According to r²SCAN, Zn2Al [I4/mmm] has a spectral reflectance R(λ) at 450 nm of 84 %, a spectral reflectance R(λ) at 550 nm of 74 %, a spectral reflectance R(λ) at 633 nm of 82 % and a spectral reflectance R(λ) at 650 nm of 86 %. At the r²SCAN level, ordered Hf0.5Ti0.5NiCuAl [P-4m2] shows a spectral reflectance R(λ) at 450 nm of 44 %, a spectral reflectance R(λ) at 550 nm of 43 %, a spectral reflectance R(λ) at 633 nm of 40 % and a spectral reflectance R(λ) at 650 nm of 41 %. According to r²SCAN, YHfCu6 [Pmm2] has a spectral reflectance R(λ) at 450 nm of 47 %, a spectral reflectance R(λ) at 550 nm of 53 %, a spectral reflectance R(λ) at 633 nm of 57 % and a spectral reflectance R(λ) at 650 nm of 57 %. At the r²SCAN level, Fe2Pt3Au [P4/mmm] shows a spectral reflectance R(λ) at 450 nm of 61 %, a spectral reflectance R(λ) at 550 nm of 63 %, a spectral reflectance R(λ) at 633 nm of 63 % and a spectral reflectance R(λ) at 650 nm of 63 %. According to r²SCAN, Ag3Zn2Ga3 [P-1] has a spectral reflectance R(λ) at 450 nm of 72 %, a spectral reflectance R(λ) at 550 nm of 74 %, a spectral reflectance R(λ) at 633 nm of 75 % and a spectral reflectance R(λ) at 650 nm of 76 %. At the r²SCAN level, BaPd6In6 [Immm] shows a spectral reflectance R(λ) at 450 nm of 56 %, a spectral reflectance R(λ) at 550 nm of 62 %, a spectral reflectance R(λ) at 633 nm of 60 % and a spectral reflectance R(λ) at 650 nm of 60 %. At the r²SCAN level, SrY2Ir9 [R-3m] shows a spectral reflectance R(λ) at 450 nm of 60 %, a spectral reflectance R(λ) at 550 nm of 64 %, a spectral reflectance R(λ) at 633 nm of 67 % and a spectral reflectance R(λ) at 650 nm of 67 %. According to r²SCAN, Y8PtP3Se4 [R-3m] has a spectral reflectance R(λ) at 450 nm of 29 %, a spectral reflectance R(λ) at 550 nm of 23 %, a spectral reflectance R(λ) at 633 nm of 18 % and a spectral reflectance R(λ) at 650 nm of 18 %. At the r²SCAN level, Sm2Pt6P3 [I41/amd] shows a spectral reflectance R(λ) at 450 nm of 40 %, a spectral reflectance R(λ) at 550 nm of 48 %, a spectral reflectance R(λ) at 633 nm of 50 % and a spectral reflectance R(λ) at 650 nm of 50 %. At the r²SCAN level, La3Au4Zn4 [Immm] shows a spectral reflectance R(λ) at 450 nm of 53 %, a spectral reflectance R(λ) at 550 nm of 60 %, a spectral reflectance R(λ) at 633 nm of 63 % and a spectral reflectance R(λ) at 650 nm of 63 %. At the r²SCAN level, NiIr2Te4 [Fd-3m] shows a spectral reflectance R(λ) at 450 nm of 46 %, a spectral reflectance R(λ) at 550 nm of 47 %, a spectral reflectance R(λ) at 633 nm of 43 % and a spectral reflectance R(λ) at 650 nm of 44 %. According to r²SCAN, Ba3Mg3In8 [Immm] has a spectral reflectance R(λ) at 450 nm of 64 %, a spectral reflectance R(λ) at 550 nm of 63 %, a spectral reflectance R(λ) at 633 nm of 62 % and a spectral reflectance R(λ) at 650 nm of 61 %. At the r²SCAN level, SrCu3Se3 [R-3] shows a spectral reflectance R(λ) at 450 nm of 22 %, a spectral reflectance R(λ) at 550 nm of 16 %, a spectral reflectance R(λ) at 633 nm of 15 % and a spectral reflectance R(λ) at 650 nm of 15 %. At the r²SCAN level, CaTa6C3S6 [C2/m] shows a spectral reflectance R(λ) at 450 nm of 36 %, a spectral reflectance R(λ) at 550 nm of 28 %, a spectral reflectance R(λ) at 633 nm of 25 % and a spectral reflectance R(λ) at 650 nm of 24 %. According to r²SCAN, Pt6InSb [P4/mmm] has a spectral reflectance R(λ) at 450 nm of 60 %, a spectral reflectance R(λ) at 550 nm of 64 %, a spectral reflectance R(λ) at 633 nm of 60 % and a spectral reflectance R(λ) at 650 nm of 60 %. At the r2SCAN+rVV10 level, CoSnSe3 [P21/m] shows a spectral reflectance R(λ) at 450 nm of 42 %, a spectral reflectance R(λ) at 550 nm of 49 %, a spectral reflectance R(λ) at 633 nm of 48 % and a spectral reflectance R(λ) at 650 nm of 48 %. At the r²SCAN level, SrCoSn3 [I4mm] shows a spectral reflectance R(λ) at 450 nm of 49 %, a spectral reflectance R(λ) at 550 nm of 53 %, a spectral reflectance R(λ) at 633 nm of 60 % and a spectral reflectance R(λ) at 650 nm of 60 %. At the r²SCAN level, SrMg3Cu [Pm-3m] shows a spectral reflectance R(λ) at 450 nm of 64 %, a spectral reflectance R(λ) at 550 nm of 62 %, a spectral reflectance R(λ) at 633 nm of 60 % and a spectral reflectance R(λ) at 650 nm of 58 %. According to r²SCAN, BaAgZn [P-6m2] has a spectral reflectance R(λ) at 450 nm of 63 %, a spectral reflectance R(λ) at 550 nm of 65 %, a spectral reflectance R(λ) at 633 nm of 69 % and a spectral reflectance R(λ) at 650 nm of 70 %. At the r²SCAN level, PrMg3 [Fm-3m] shows a spectral reflectance R(λ) at 450 nm of 52 %, a spectral reflectance R(λ) at 550 nm of 58 %, a spectral reflectance R(λ) at 633 nm of 53 % and a spectral reflectance R(λ) at 650 nm of 55 %. At the r²SCAN level, Y6Cu2Au [Immm] shows a spectral reflectance R(λ) at 450 nm of 55 %, a spectral reflectance R(λ) at 550 nm of 55 %, a spectral reflectance R(λ) at 633 nm of 60 % and a spectral reflectance R(λ) at 650 nm of 61 %. According to r²SCAN, Ca3AuIn2 [P4/mmm] has a spectral reflectance R(λ) at 450 nm of 50 %, a spectral reflectance R(λ) at 550 nm of 55 %, a spectral reflectance R(λ) at 633 nm of 68 % and a spectral reflectance R(λ) at 650 nm of 70 %. At the r²SCAN level, SrAg9Al2 [I41/amd] shows a spectral reflectance R(λ) at 450 nm of 74 %, a spectral reflectance R(λ) at 550 nm of 82 %, a spectral reflectance R(λ) at 633 nm of 86 % and a spectral reflectance R(λ) at 650 nm of 87 %. At the r²SCAN level, NbNi2Pd [Pmmn] shows a spectral reflectance R(λ) at 450 nm of 60 %, a spectral reflectance R(λ) at 550 nm of 59 %, a spectral reflectance R(λ) at 633 nm of 59 % and a spectral reflectance R(λ) at 650 nm of 59 %.